First-principles data

* MAX-phase Mo₂GaC, Se replacing C, 1 out of 8: vdW-DF2 DOS within ~0.4 eV of E_F 0.646 states/eV per atom
* B19 MoRh (001) surface, 14.3-Å-thick slab: PBEsol γ_surf 2.50 J m-2